DFT results

r2SCAN+rVV10 predicts that the β-Si₃N₄(101̄0) surface bearing 4.5 NH₂ and 4.5 NH per nm², with 6.0 HF per nm² adsorbed (1.32 nm² cell) has an avg. Bader partial charge, added F on 1 Si of -0.88 e and an average F–Si bond length of added F bonded to 1 Si of 1.610 Å.

HISS + transition-state theory with a kT/h prefactor predicts that a Si dangling bond (backed by two Si and one Ge, a centre of the Pb family) near the interface of SiO₂ on Si₀.₅Ge₀.₅(001) with the in-plane lattice parameter of the Si₀.₅Ge₀.₅ fixed to that of Si (0.9 Å into the Si0.5Ge0.5 from interface 1, total charge 0, reaction: Si-H + HF → Si-F + H2) (remark: one path at one site in one model; the products have a lower arrangement; not checked against measurements) has a log10 k_r (s⁻¹, ZPE-corrected, T = 125 °C) of -13.7 and a log10 k_r (s⁻¹, ZPE-corrected, T = 400 °C) of -2.6.

HSE06 on r2SCAN geometries gives W interstitial in a-SiO₂ (charge 0, mean over cells' lowest sites) (remark: not checked against measurements; a learned potential made the glass) a formation energy with μ_W set to the energy of an isolated W atom of -1.88 eV.

r2SCAN with HSE06 band edges gives C(Mg) in MgZn₇Se₈ (space group F4̄3m, no. 216) (an ordered alloy) (remark: a further charge may be stable) a q_max (stable charge states) of 2 e and a minimum stable charge state of 0.00 e.

RPBE//rev-vdW-DF2 predicts that SiH₃Cl* dissociation to SiH₂Cl* + H* on the (112) face of Si-terminated tetragonal WSi₂ carrying 4.8 CH₃ per nm² (1.24 nm² cell) (remark: not checked against measurements; the surface itself rearranges; the layer rearranges into a higher form than its reference, and a lower one may exist) has a reaction energy at infinite separation of the adsorbed species of 0.64 eV.

harmonic transition-state theory on RPBE//rev-vdW-DF2 predicts that the reaction Al(CH3)2Cl* + ZrBr4* → Al(CH3)2BrCl* + ZrBr3* on Al-terminated D023-ZrAl3(110) (remark: the saddle is only one stage's, and another may be higher; a much lower path may exist; DFT didn't follow the whole path) has a log₁₀(k_1/s⁻¹), forward step, per site with θ = 1 for each adsorbed reactant, T = 200 °C of -5.8, a log₁₀(k_1/s⁻¹), forward step, per site with θ = 1 for each adsorbed reactant, T = 300 °C of -2.4, a log₁₀(k_1/s⁻¹), forward step, per site with θ = 1 for each adsorbed reactant, T = 400 °C of -0.1 and a log10 of the backward rate constant in site⁻¹ s⁻¹ at 300 °C and unit coverages of 0.1.

LAK on r2SCAN geometries predicts that an In atom (bonded to 6 O at 2.04 to 2.38 Å) in non-crystalline In–Ga–Zn oxide with [In]:[Ga]:[Zn] = 2:3:1 (defect-free, quenched sample 7) (remark: such values missed their lab check, which had only other elements; a learned potential made the glass) has a ¹¹⁵In nuclear quadrupole coupling constant (C_Q) of -101 MHz.

RPBE//rev-vdW-DF2 predicts that CHCCHCO adsorbed on the Rh(100) surface (remark: the same calculation in rev-vdW-DF2 missed its lab check on binding energies) has a free energy of adsorption with harmonic vibrational contributions at 200 °C and 10 Pa of -1.65 eV, a free energy of adsorption with harmonic vibrational contributions at 300 °C and 10 Pa of -1.34 eV and a free energy of adsorption with harmonic vibrational contributions at 400 °C and 10 Pa of -1.04 eV.